Relaxed structures from a DFT study of these cases:
- an N vacancy with added 2 H near the interface of SiO2 on the polar faces of Al0.25Ga0.75N
- an N vacancy near the interface of SiO2 on the polar faces of Al0.25Ga0.75N

They can include metastable forms and reference structures, such as a clean host or a free molecule. Learned potentials proposed many of the starting structures, and made any amorphous part.

A periodic cell (Al20Ga59H8N74O73Si33, charge +5), relaxed in r2SCAN:
267
Lattice="11.4786 0 0 -0.4415 11.4701 0 0.8757 -0.6175 24.9292" pbc="T T T"
N 2.286 8.823 0.45
N 8.475 7.173 0.484
N 4.601 11.055 0.58
N 9.39 4.151 0.675
N 3.28 5.71 0.725
N 0.143 6.437 0.69
N 5.405 7.925 0.691
N 1.015 3.391 0.835
N 6.222 4.893 0.752
N 10.734 9.556 0.83
N 7.763 10.31 0.85
N 1.862 0.416 0.859
N 10.355 1.131 0.928
N 7.205 1.902 0.863
N 4.111 2.695 0.942
Ga 8.015 5.397 1.211
Ga 1.901 7.02 1.234
Ga 10.278 7.704 1.185
Ga 4.076 9.292 1.179
Al 1.033 10.065 1.233
Ga 6.771 0.081 1.304
Ga 3.723 0.849 1.264
Ga 11.138 4.694 1.308
Ga 7.197 8.504 1.283
Al 0.577 1.657 1.431
Ga 8.994 2.391 1.372
Ga 2.763 3.968 1.399
Al 5 6.169 1.365
Al 9.471 10.852 1.402
Ga 5.885 3.165 1.472
N 8.017 5.44 3.223
N 1.948 7.004 3.249
N 10.261 7.717 3.19
N 4.088 9.223 3.243
N 1.077 9.985 3.178
N 6.752 0.093 3.296
N 3.699 0.863 3.272
N 0.609 1.65 3.315
N 8.948 2.409 3.342
N 11.153 4.685 3.277
N 4.985 6.219 3.305
N 7.135 8.482 3.287
N 9.427 10.796 3.303
N 5.877 3.2 3.404
N 2.784 3.988 3.353
Ga 1.927 0.326 3.827
Ga 0.143 6.474 3.831
Ga 8.513 7.2 3.823
Al 5.394 7.986 3.837
Al 2.345 8.753 3.828
Ga 10.766 9.492 3.804
Ga 7.644 10.29 3.842
Ga 4.542 11.035 3.849
Ga 10.305 1.136 3.87
Ga 7.184 1.885 3.921
Ga 4.093 2.655 3.914
Ga 1.013 3.44 3.919
Ga 9.376 4.213 3.883
Al 6.312 4.96 3.875
Al 3.222 5.734 3.867
N 1.913 0.336 5.809
N 10.296 1.131 5.839
N 6.327 4.943 5.802
N 3.183 5.727 5.806
N 0.161 6.443 5.847
N 8.525 7.213 5.805
N 2.357 8.729 5.779
N 10.746 9.501 5.786
N 7.159 1.854 5.894
N 4.084 2.657 5.902
N 0.977 3.45 5.886
N 9.422 4.223 5.859
N 5.382 8.02 5.904
N 7.602 10.335 5.897
N 4.556 11.035 5.863
Ga 7.236 8.493 6.311
Al 4.046 9.31 6.336
Ga 9.453 10.804 6.343
Al 6.707 0.122 6.385
Ga 3.654 0.859 6.44
Ga 0.597 1.627 6.407
Ga 8.953 2.419 6.391
Al 11.156 4.694 6.428
Ga 4.963 6.14 6.369
Al 1.891 6.978 6.377
Ga 10.29 7.727 6.412
Ga 1.022 10.026 6.398
Ga 5.863 3.178 6.476
Ga 2.748 3.937 6.461
Ga 8.072 5.451 6.497
N 8.935 2.412 8.325
N 1.91 6.958 8.31
N 4.115 9.275 8.316
N 6.709 0.118 8.379
N 0.626 1.574 8.373
N 11.152 4.655 8.351
N 5.031 6.208 8.442
N 10.23 7.753 8.383
Al 5.414 7.989 8.368
N 7.16 8.495 8.405
N 1.03 10.071 8.379
N 9.419 10.788 8.367
N 3.643 0.874 8.47
N 5.826 3.225 8.484
N 2.794 3.897 8.494
N 8.012 5.459 8.492
Ga 7.631 10.301 8.541
Ga 10.277 1.154 8.871
Ga 0.088 6.462 8.903
Ga 2.333 8.753 8.893
Ga 4.517 11.05 8.921
Al 1.897 0.339 9.002
Ga 7.201 1.928 8.976
Al 4.112 2.631 9.005
Ga 0.968 3.361 8.99
Ga 9.383 4.161 9.025
Ga 3.248 5.717 8.976
Ga 10.746 9.509 8.998
Al 6.305 4.961 9.127
Ga 8.492 7.245 9.12
N 10.249 1.194 10.757
N 0.124 6.494 10.83
N 2.372 8.684 10.834
N 1.86 0.317 10.913
N 7.243 1.936 10.914
N 4.08 2.635 10.94
N 9.41 4.079 10.974
N 10.746 9.546 10.979
N 0.961 3.248 11.072
N 6.302 4.967 11.118
N 3.198 5.73 11.072
N 8.459 7.307 11.091
Al 1.835 6.961 11.212
O 4.476 11.01 11.201
Ga 2.715 3.9 11.279
Al 0.454 1.426 11.533
Ga 11.175 4.692 11.522
Ga 1.082 9.997 11.522
Ga 9.557 10.945 11.501
Al 8.99 2.321 11.583
Ga 5.862 3.116 11.566
Ga 8.169 5.421 11.697
Ga 10.308 7.748 11.715
Ga 6.627 0.406 11.829
Ga 3.469 0.992 11.814
Al 3.814 9.364 11.836
Ga 4.957 6.141 11.945
N 7.603 10.498 11.884
Ga 7.263 8.507 12.043
N 5.289 8.156 12.054
H 7.786 10.584 12.892
O 11.273 0.346 12.953
O 5.713 1.739 13.046
H 5.28 8.093 13.085
O 2.523 9.662 13.13
O 9.055 1.632 13.23
O 11.554 5.244 13.213
H 10.56 7.917 13.22
H 3.18 0.957 13.314
O 8.862 5.292 13.362
O 5.046 5.845 13.732
O 7.661 8.488 13.847
Si 10.106 0.735 14.095
Si 10.26 5.284 14.169
O 8.967 10.745 14.497
Si 5.484 2.249 14.637
O 3.454 7.719 14.571
O 6.58 3.449 14.722
Si 2.99 9.264 14.689
O 4.3 10.217 14.769
O 3.968 2.791 14.902
Si 4.166 6.307 15.014
Si 7.969 9.537 15
O 10.371 3.985 15.108
O 2.972 5.211 15.176
O 10.226 6.606 15.155
O 10.8 1.428 15.346
O 5.837 0.996 15.578
O 1.348 3.088 15.559
Si 2.851 3.689 15.741
O 6.69 10.182 15.688
O 7.839 5.689 15.814
Si 11.245 2.901 15.912
O 1.958 9.47 15.877
Si 5.248 10.887 15.911
Si 7.256 4.144 16.032
Si 9.013 6.753 16.179
O 8.73 8.564 16.222
O 5.042 6.555 16.375
O 8.322 3.097 16.623
O 11.045 9.725 16.664
O 6.058 4.289 17.102
Si 1.072 9.395 17.244
O 3.156 3.736 17.3
O 4.612 10.588 17.336
Si 9.622 9.59 17.376
O 10.776 2.993 17.467
O 8.702 10.898 17.527
Si 5.626 5.738 17.699
O 9.433 6.56 17.696
Si 9.217 3.023 17.989
O 1.086 7.939 17.956
O 1.522 10.558 18.274
O 6.952 6.317 18.467
Si 3.151 4.562 18.698
O 8.864 1.689 18.817
O 1.852 5.521 18.844
O 4.442 5.549 18.751
O 9.812 8.966 18.822
Si 5.316 -0.444 18.9
O 6.892 -0.102 18.91
Si 8.464 0.133 18.893
O 8.808 4.321 18.873
Si 8.49 5.911 18.88
O 4.509 0.931 19.161
Si 1.433 7.026 19.288
Si 1.694 -0.393 19.813
O 3.306 3.405 19.782
O 4.443 9.75 19.808
O 2.689 7.74 20.006
O 2.118 1.135 20.064
Si 3.575 1.86 20.132
O 11.163 10.895 20.118
Si 9.918 9.889 20.192
O 8.62 10.845 20.194
O 8.95 6.555 20.266
O 11.621 6.878 20.28
Si 3.279 9.068 20.728
O 2.086 10.158 20.836
Si 10.234 7.147 21.07
O 10.056 8.748 21.297
O 4.348 1.959 21.537
O 5.808 -0.218 22.04
O 3.661 8.658 22.254
Si 5.257 1.178 22.598
O 10.118 6.472 22.562
O 5.349 4.184 23.227
O 1.554 7.299 23.227
O 6.144 8.635 23.16
O 11.478 4.26 23.268
O 2.747 4.678 23.347
O 6.45 1.936 23.401
O 10.165 1.906 23.383
O 8.78 4.133 23.39
O 7.386 6.248 23.388
O 1.541 0.869 23.484
O 4.662 6.606 23.546
Si 2.698 8.363 23.543
Ga 6.004 10.376 23.478
O 8.188 -0.564 23.582
Ga 1.186 5.557 23.649
O 8.727 8.322 23.559
O 10.326 10.345 23.63
O 4.138 0.619 23.724
Ga 7.017 3.726 23.709
Si 8.946 6.732 23.661
O 1.996 9.842 23.694
Si 10.202 3.456 23.778
Si 4.196 5.065 23.836
Si 6.137 7.228 23.824
Ga 11.271 0.594 23.857
Si 2.71 -0.065 24.018
Si 8.85 9.847 23.994
H 1.923 2.765 24.737
H 11.551 9.039 24.737
H 8.037 1.264 24.764
H 5.089 2.132 24.858

A periodic cell (Al20Ga59H8N74O73Si33, charge +3), relaxed in HSE06:
267
Lattice="11.4786 0 0 -0.4415 11.4701 0 0.8757 -0.6175 24.9292" pbc="T T T"
N 2.273 8.804 0.45
N 8.463 7.156 0.501
N 4.588 11.034 0.582
N 9.37 4.128 0.692
N 3.27 5.685 0.714
N 0.133 6.412 0.705
N 5.396 7.901 0.685
N 6.211 4.863 0.75
N 10.721 9.53 0.848
N 7.742 10.29 0.85
N 1.848 0.382 0.882
N 10.337 1.109 0.948
N 7.188 1.874 0.877
N 1.005 3.361 0.856
N 4.103 2.664 0.964
Ga 7.996 5.378 1.234
Ga 1.895 6.997 1.242
Ga 10.263 7.678 1.212
Ga 4.064 9.268 1.188
Ga 6.753 0.054 1.331
Ga 3.714 0.817 1.294
Ga 11.123 4.664 1.32
Ga 7.183 8.483 1.293
Al 1.02 10.03 1.259
Ga 8.973 2.364 1.396
Ga 2.758 3.944 1.41
Al 4.99 6.142 1.362
Al 9.45 10.825 1.415
Al 0.559 1.625 1.455
Ga 5.876 3.141 1.495
N 7.995 5.408 3.24
N 10.237 7.68 3.205
N 4.071 9.19 3.211
N 1.064 9.943 3.194
N 6.733 0.054 3.3
N 3.693 0.822 3.289
N 0.589 1.611 3.332
N 11.133 4.649 3.282
N 4.971 6.177 3.279
N 1.94 6.968 3.25
N 7.12 8.449 3.253
N 9.401 10.758 3.306
N 8.926 2.37 3.355
N 5.87 3.166 3.42
N 2.776 3.957 3.36
Ga 1.917 0.288 3.835
Ga 0.131 6.44 3.829
Ga 8.471 7.18 3.85
Al 5.382 7.949 3.83
Al 2.35 8.715 3.842
Ga 10.742 9.461 3.816
Ga 10.277 1.092 3.889
Ga 4.086 2.619 3.931
Ga 1.002 3.408 3.919
Ga 9.353 4.173 3.896
Al 6.282 4.931 3.904
Al 3.227 5.705 3.885
Ga 7.613 10.239 3.878
Ga 4.534 10.98 3.885
Ga 7.164 1.834 3.952
N 1.902 0.296 5.805
N 6.282 4.911 5.827
N 3.194 5.694 5.817
N 0.145 6.401 5.826
N 8.47 7.193 5.819
N 5.369 7.975 5.761
N 2.364 8.684 5.788
N 10.723 9.466 5.789
N 10.264 1.079 5.853
N 7.137 1.792 5.914
N 4.079 2.607 5.906
N 0.971 3.411 5.877
N 9.399 4.169 5.866
N 7.566 10.267 5.87
N 4.552 10.961 5.877
Ga 3.663 0.793 6.439
Ga 0.576 1.584 6.381
Ga 8.919 2.363 6.422
Ga 2.753 3.903 6.449
Al 11.141 4.652 6.406
Ga 4.973 6.197 6.447
Al 1.883 6.928 6.364
Ga 10.254 7.678 6.371
Ga 7.129 8.452 6.426
Al 4.097 9.207 6.399
Ga 1.017 9.978 6.369
Ga 9.378 10.742 6.368
Al 6.705 0.044 6.458
Ga 5.856 3.131 6.497
Ga 8.039 5.415 6.473
N 0.6 1.546 8.342
N 11.135 4.615 8.316
N 1.885 6.894 8.291
N 10.215 7.683 8.332
N 4.126 9.174 8.335
N 9.369 10.731 8.349
N 6.684 0.045 8.404
N 3.63 0.823 8.424
N 8.9 2.35 8.375
N 7.084 8.418 8.427
N 1.014 10.026 8.357
N 5.832 3.151 8.516
N 2.79 3.848 8.475
N 7.99 5.391 8.454
N 5.018 6.188 8.475
Ga 10.269 1.089 8.83
Ga 2.334 8.693 8.835
Al 1.89 0.319 8.925
Ga 0.958 3.335 8.95
Ga 0.074 6.414 8.878
Ga 10.71 9.446 8.878
Ga 7.581 10.216 8.869
Al 4.101 2.563 8.974
Ga 9.368 4.131 8.98
Ga 3.24 5.667 8.958
Ga 8.466 7.179 9.033
Ga 4.48 10.968 8.999
Ga 7.168 1.807 9.07
Al 6.284 4.911 9.107
Al 5.367 7.949 9.073
N 1.828 0.308 10.83
N 10.266 1.123 10.761
N 11.574 6.458 10.807
N 2.269 8.618 10.791
N 4.075 2.552 10.9
N 9.437 4.104 10.927
N 10.708 9.475 10.886
N 7.681 10.19 10.874
O 4.225 10.838 10.937
N 0.958 3.261 10.993
N 8.466 7.212 11.008
N 7.282 1.897 11.063
N 6.285 4.933 11.092
N 3.165 5.677 11.066
N 5.287 8.035 11.075
H 6.984 10.897 11.088
Ga 2.731 3.835 11.222
Al 1.799 6.905 11.197
Ga 1.016 9.975 11.198
Ga 9.448 10.814 11.168
Al 9.061 2.376 11.446
Al 0.497 1.465 11.478
Ga 5.827 3.103 11.505
Ga 11.185 4.682 11.51
Ga 7.12 8.461 11.518
Al 3.848 9.208 11.64
Ga 3.546 0.797 11.669
Ga 8.146 5.384 11.666
Ga 10.267 7.694 11.673
Ga 4.958 6.204 11.824
Ga 7.178 1.015 12.81
O 11.553 0.901 13.068
H 3.434 0.734 13.194
O 9.061 1.875 13.192
O 5.732 2.151 13.222
O 11.47 5.225 13.215
H 10.439 7.905 13.188
O 2.959 9.256 13.17
O 8.792 5.405 13.355
O 7.282 9.058 13.458
O 5.077 6.255 13.65
Si 10.257 1.006 14.004
H 7.151 8.386 14.145
Si 7.451 10.631 14.11
O 9.045 10.992 14.108
Si 10.18 5.32 14.181
Si 5.361 2.547 14.794
Si 3.13 9.303 14.797
O 3.818 2.994 14.871
O 6.467 3.696 15
O 4.105 10.585 14.957
O 10.244 3.988 15.086
Si 4.37 6.443 15.109
O 3.067 5.44 15.159
O 10.246 6.568 15.227
O 3.879 7.964 15.229
O 10.742 1.538 15.427
O 6.669 10.582 15.494
O 1.275 3.378 15.605
O 5.694 1.289 15.734
Si 2.788 3.946 15.741
O 1.832 9.441 15.748
Si 11.197 3.028 15.948
Si 5.639 -0.312 15.976
O 7.971 5.589 16.033
Si 7.33 4.112 16.301
O 5.329 6.302 16.42
Si 9.134 6.689 16.39
O 8.701 8.269 16.485
O 8.363 2.961 16.742
O 10.939 9.683 16.673
Si 0.993 9.386 17.154
O 3.217 3.919 17.269
Si 9.498 9.408 17.367
O 4.854 10.666 17.435
O 10.816 3.106 17.521
O 6.254 4.173 17.504
O 8.588 10.732 17.603
O 9.66 6.267 17.846
Si 5.788 5.678 17.875
O 1.083 7.954 17.941
Si 9.287 2.945 18.096
O 1.509 10.553 18.172
O 7.102 6.295 18.631
Si 3.224 4.637 18.721
O 4.519 5.613 18.847
O 9.097 1.561 18.873
O 1.918 5.57 18.871
O 9.853 8.888 18.852
Si 5.433 -0.403 19.013
Si 8.546 0.049 18.972
O 8.807 4.167 19.049
Si 8.624 5.783 19.009
O 6.966 0.032 19.161
O 4.541 0.927 19.209
Si 1.466 7.074 19.275
Si 1.725 -0.389 19.709
O 3.357 3.412 19.735
O 2.11 1.16 19.946
O 4.547 9.75 19.851
O 2.725 7.804 19.967
Si 3.568 1.865 20.115
O 11.224 10.843 20.09
Si 9.997 9.814 20.183
O 11.715 6.872 20.334
O 8.697 10.755 20.269
O 9.07 6.444 20.391
Si 3.326 9.103 20.716
O 2.175 10.236 20.752
Si 10.335 7.121 21.138
O 10.161 8.717 21.334
O 4.267 1.942 21.563
O 5.766 -0.217 22.078
O 3.636 8.666 22.253
Si 5.201 1.176 22.618
O 10.195 6.483 22.654
O 5.358 4.213 23.205
O 1.562 7.276 23.24
O 6.136 8.625 23.169
O 11.479 4.223 23.301
O 2.747 4.679 23.341
O 6.39 1.942 23.411
O 10.156 1.888 23.401
O 8.772 4.106 23.393
O 7.401 6.246 23.393
O 1.521 0.85 23.527
O 4.659 6.607 23.55
Si 2.69 8.353 23.549
Ga 5.992 10.367 23.495
O 8.177 -0.579 23.585
O 8.719 8.313 23.555
Ga 7.006 3.714 23.717
Ga 1.178 5.538 23.666
Si 8.958 6.731 23.684
O 1.982 9.829 23.695
O 10.311 10.327 23.667
O 4.103 0.616 23.754
Si 10.189 3.435 23.798
Si 4.195 5.065 23.831
Si 6.141 7.216 23.828
Ga 11.251 0.574 23.883
Si 2.689 -0.087 24.048
Si 8.832 9.833 24.007
H 8.024 1.233 24.781
H 1.907 2.717 24.761
H 11.54 9.015 24.757
H 5.093 2.088 24.881

A periodic cell (Al20Ga59H8N74O73Si33, charge +2, net moment 1 μB), relaxed in HSE06:
267
Lattice="11.4786 0 0 -0.4415 11.4701 0 0.8757 -0.6175 24.9292" pbc="T T T"
N 2.266 8.802 0.44
N 8.456 7.155 0.491
N 4.58 11.031 0.574
N 9.364 4.127 0.678
N 6.205 4.859 0.739
N 3.263 5.681 0.705
N 0.127 6.408 0.693
N 5.389 7.896 0.676
N 0.999 3.358 0.846
N 10.715 9.526 0.834
N 7.734 10.286 0.836
N 1.839 0.378 0.871
N 10.331 1.108 0.934
N 7.18 1.872 0.864
N 4.095 2.661 0.955
Ga 7.99 5.375 1.23
Ga 1.888 6.993 1.24
Ga 10.258 7.675 1.207
Ga 4.057 9.264 1.186
Ga 6.746 0.052 1.327
Ga 3.705 0.814 1.294
Ga 11.117 4.661 1.316
Ga 7.176 8.479 1.288
Al 1.013 10.026 1.256
Al 0.553 1.622 1.448
Ga 8.965 2.363 1.388
Ga 2.752 3.94 1.408
Al 4.983 6.137 1.358
Al 9.443 10.822 1.404
Ga 5.869 3.137 1.491
N 7.987 5.4 3.23
N 1.933 6.962 3.241
N 10.231 7.672 3.192
N 7.111 8.441 3.241
N 4.062 9.184 3.201
N 1.059 9.938 3.182
N 6.723 0.051 3.287
N 3.684 0.817 3.281
N 0.583 1.606 3.319
N 8.918 2.366 3.339
N 11.126 4.642 3.273
N 4.963 6.169 3.271
N 9.394 10.753 3.288
N 5.862 3.161 3.411
N 2.769 3.952 3.353
Ga 1.908 0.283 3.837
Ga 0.123 6.434 3.831
Ga 8.465 7.173 3.845
Al 5.374 7.942 3.827
Al 2.341 8.709 3.842
Ga 10.734 9.456 3.809
Ga 10.27 1.087 3.881
Ga 7.158 1.83 3.95
Ga 4.079 2.613 3.934
Ga 0.994 3.401 3.921
Ga 9.346 4.165 3.897
Al 6.275 4.924 3.905
Al 3.22 5.697 3.887
Ga 7.605 10.233 3.87
Ga 4.526 10.975 3.885
N 5.356 7.965 5.749
N 1.891 0.288 5.798
N 10.256 1.075 5.828
N 6.275 4.902 5.822
N 3.186 5.685 5.813
N 0.139 6.392 5.819
N 8.464 7.181 5.804
N 2.353 8.676 5.78
N 10.716 9.457 5.768
N 7.552 10.259 5.843
N 7.132 1.786 5.902
N 4.072 2.599 5.902
N 0.964 3.402 5.872
N 9.393 4.158 5.859
N 4.54 10.953 5.866
Ga 3.651 0.785 6.445
Ga 0.56 1.573 6.391
Ga 8.917 2.348 6.432
Al 11.134 4.642 6.412
Al 1.876 6.921 6.367
Ga 10.245 7.675 6.373
Ga 7.121 8.443 6.417
Al 4.087 9.197 6.4
Ga 1.002 9.971 6.377
Ga 9.368 10.737 6.353
Al 6.697 0.037 6.452
Ga 5.852 3.12 6.506
Ga 2.744 3.892 6.459
Ga 8.033 5.405 6.477
Ga 4.965 6.188 6.453
N 0.586 1.532 8.338
N 11.13 4.603 8.315
N 1.879 6.886 8.288
N 10.204 7.677 8.321
N 4.115 9.162 8.33
N 9.351 10.724 8.291
N 6.67 0.043 8.379
N 3.62 0.814 8.423
N 8.9 2.332 8.373
N 7.074 8.399 8.393
N 0.998 10.019 8.354
N 5.827 3.138 8.516
N 2.781 3.836 8.477
N 7.984 5.374 8.45
N 5.01 6.175 8.474
Ga 2.318 8.688 8.841
Al 1.875 0.312 8.931
Ga 10.254 1.042 8.878
Ga 0.062 6.409 8.877
Ga 10.663 9.46 8.899
Ga 7.581 10.209 8.86
Al 4.096 2.552 8.982
Ga 0.943 3.313 8.966
Ga 9.364 4.11 8.988
Ga 3.231 5.657 8.968
Ga 8.455 7.171 9.027
Ga 4.479 10.959 8.996
Ga 7.173 1.789 9.08
Al 6.279 4.898 9.114
Al 5.365 7.942 9.069
N 1.818 0.298 10.835
N 10.266 1.094 10.766
N 11.57 6.445 10.799
N 2.252 8.615 10.798
N 7.611 10.163 10.783
N 4.076 2.541 10.906
N 9.435 4.095 10.933
N 10.664 9.477 10.852
O 4.214 10.824 10.926
N 0.954 3.244 11.004
N 8.455 7.199 10.997
H 6.904 10.842 11.042
N 7.298 1.891 11.068
N 6.281 4.918 11.098
N 3.159 5.667 11.074
N 5.279 8.017 11.068
Ga 2.726 3.82 11.232
Al 1.789 6.898 11.202
Ga 0.961 9.963 11.163
Al 0.466 1.434 11.5
Al 9.092 2.352 11.456
Ga 5.837 3.08 11.517
Ga 11.182 4.675 11.511
Ga 7.121 8.474 11.502
Ga 9.367 10.792 11.497
Ga 10.258 7.717 11.64
Al 3.844 9.194 11.631
Ga 3.534 0.779 11.666
Ga 8.149 5.378 11.666
Ga 4.962 6.202 11.824
Ga 7.242 0.992 12.812
O 11.555 0.909 13.12
H 3.45 0.721 13.193
O 9.087 1.897 13.226
O 5.766 2.14 13.23
O 11.475 5.229 13.216
H 10.452 7.882 13.159
O 3.009 9.217 13.185
O 8.795 5.399 13.361
O 7.379 9.069 13.456
O 5.103 6.293 13.655
Si 10.267 1.027 14.08
H 7.207 8.4 14.136
Si 7.515 10.642 14.144
Si 10.187 5.358 14.179
O 9.463 -0.358 14.519
Si 5.392 2.546 14.792
Si 3.131 9.301 14.808
O 3.854 3.025 14.87
O 6.495 3.696 15.014
O 3.997 10.648 15.014
Si 4.415 6.483 15.119
O 10.272 4.078 15.155
O 3.109 5.486 15.173
O 10.232 6.632 15.203
O 3.944 8.009 15.279
O 6.585 10.508 15.443
O 10.823 1.632 15.454
O 1.317 3.464 15.638
O 5.711 1.291 15.745
Si 2.841 3.988 15.745
O 1.803 9.375 15.73
Si 5.618 -0.314 15.967
Si 11.242 3.108 15.981
O 7.982 5.605 16.04
Si 7.357 4.121 16.308
O 5.366 6.315 16.434
Si 9.137 6.715 16.383
O 8.684 8.288 16.5
O 10.934 9.69 16.692
O 8.399 2.981 16.758
Si 0.987 9.37 17.145
O 3.285 3.945 17.271
Si 9.484 9.429 17.369
O 4.888 10.674 17.446
O 6.289 4.186 17.521
O 10.854 3.16 17.559
O 8.579 10.753 17.621
O 9.68 6.286 17.836
Si 5.821 5.691 17.884
O 1.074 7.947 17.951
Si 9.322 2.972 18.11
O 1.533 10.539 18.151
O 7.129 6.317 18.642
Si 3.263 4.652 18.725
O 9.125 1.585 18.888
O 1.949 5.576 18.875
O 4.555 5.628 18.867
O 9.832 8.898 18.857
Si 5.457 -0.391 19.015
Si 8.561 0.077 18.99
Si 8.651 5.805 19.006
O 8.831 4.191 19.065
O 6.982 0.061 19.197
O 4.557 0.935 19.207
Si 1.481 7.075 19.278
Si 1.743 -0.387 19.68
O 3.376 3.421 19.735
O 2.119 1.166 19.911
O 4.568 9.76 19.855
O 2.74 7.818 19.959
Si 3.576 1.87 20.103
O 11.243 10.844 20.061
Si 10.009 9.826 20.179
O 11.739 6.867 20.346
O 8.722 10.782 20.286
O 9.093 6.469 20.388
Si 3.341 9.116 20.711
O 2.193 10.253 20.737
Si 10.357 7.134 21.141
O 10.196 8.732 21.332
O 4.258 1.937 21.56
O 5.758 -0.222 22.078
O 3.638 8.672 22.248
Si 5.193 1.173 22.613
O 10.203 6.492 22.656
O 5.353 4.211 23.196
O 1.564 7.273 23.227
O 6.134 8.622 23.163
O 11.473 4.223 23.285
O 2.743 4.677 23.329
O 6.385 1.94 23.401
O 10.155 1.889 23.384
O 8.766 4.101 23.377
O 7.4 6.247 23.383
O 1.515 0.847 23.512
O 4.656 6.603 23.539
O 8.717 8.315 23.535
Si 2.687 8.353 23.541
Ga 5.983 10.363 23.496
O 8.168 -0.58 23.572
O 4.096 0.615 23.748
Ga 7.001 3.711 23.712
Ga 1.173 5.536 23.66
Si 8.956 6.735 23.676
O 1.974 9.828 23.679
O 10.302 10.33 23.655
Si 10.184 3.435 23.787
Si 4.19 5.062 23.825
Si 6.138 7.213 23.822
Ga 11.246 0.575 23.875
Si 2.681 -0.09 24.039
Si 8.824 9.834 23.996
H 11.537 9.01 24.744
H 8.015 1.23 24.769
H 1.902 2.716 24.751
H 5.083 2.084 24.873
